{"compound": "hexagonal CoMnGe", "method": "SevenNet-0 (machine-learned potential)", "cell volume per atom [Å³ per atom]": 12}